First-principles data

formula  symmetry  system  method  calculated band gap Eg [eV]
CsRbCaH4  No. 63  -  revM06  5.74
(0 1 0) HfTiSi surface  No. 62  film thickness 9.1 Å  HSE06 hybrid DFT  0.00
CsKTeSe  P3m1  -  HSE06 hybrid DFT  1.55
GaAl3N3Sb  No. 156  -  r²SCAN+rVV10  0.00